Simulation summary

- orthorhombic Cu2Rb3Ge2Cl13 [Pmm2, orthorhombic]: mTASK computed E_g^dir − E_g (mTASK) 0.06 eV